mBJ gives CaMnC2O6 in R-3 (on the lattice of CaMgC2O6) a largest local magnetic moment (spin contribution) of 4.571 Bohr magnetons.